DFT results

Ta₃B₄ (Immm), Ru_Ta (7-fold site), site fraction 1/15 by DFT (r2SCAN) => DOS within ~0.4 eV of EF 0.288 states/eV per atom
Pt₂Sn₂TaSe₁₀ (P3̄m1), Ta_Pt⁰, 45-atom cell, chemical potentials of the pure elements by HSE06+D3(BJ) (remark: doubtful: it includes the strain energy of another functional's geometry) => formation energy -0.17 eV